With HISS, we obtain for Se on Si's site next to a vacancy of Si in diamond cubic Si (space group Fd-3m) (net spin 2 μB at charge 0 and 1 μB at charge -1) (remark: the spin is unsure; this method missed its lab check) an acceptor ionization energy (-/0) of 1.37 eV and a (-/0) acceptor level below the conduction band of 0.05 eV.
With r2SCAN, we obtain for an extra Zn atom in hydrogenated amorphous silicon carbonitride (SiCN:H) with 39% H (mean over cells' lowest sites) (remark: not checked against measurements; the glass is a bond-switching model) a (0/2+) transition level above the valence band of 0.76 eV.
Calculations on interstitial W in AlSb (space group F-43m) with r2SCAN+rVV10 with HSE06 band edges (remark: a lower state may be missing; spin-orbit coupling matters here, and is left out; less sure for a partly filled d or f shell) yield a (0/+) donor level above the valence band of 0.64 eV and a donor ionization energy (0/+) of 1.12 eV.
With r2SCAN+rVV10, we obtain for W_S in free-standing monolayer Janus 2H-WSSe (remark: such values missed their lab check) an acceptor ionization energy (-/0) of 1.59 eV, a (-/0) acceptor level below the conduction band of 0.26 eV and an absolute (0/-1) transition level (vacuum level = 0) of -4.07 eV.